Computed values

When trigonal Na2Sb(AsF6)F6 (space group #149) (temperature: 300) is calculated with PET-MAD, anharmonic (SCPH), static frequency at 300 K, on a structure that the potential relaxed and DFT didn't, the static frequency of the lowest optical mode at Γ at 300 K by SCPH in a learned potential is 45 cm⁻¹.